Calculated properties

We ran RPBE on rescaled r²SCAN geometries on an unsupported 1.78-nm-thick nanosheet with (101̄0) faces, made of hexagonal Ti (titanium) in P6₃/mmc (14-atomic-layer slab, Ti-terminated on both sides with an unrelaxed first interlayer spacing of 0.85 Å) (remark: not checked against measurements) and found that its energy per atom relative to the bulk crystal at 0 K is 0.232 eV per atom and its excess energy normalized by the nominal surface area at 0 K is 1.87 J m-2.